Computed values

At the r2SCAN level, orthorhombic RbHg2InTe4 in I222, #23 shows a calculated direct band gap of 1.698 eV. According to evGW@r2SCAN, orthorhombic C6H9FO4 in P2_12_12_1, #19 (under 6 GPa pressure) has a calculated direct band gap of 8.458 eV.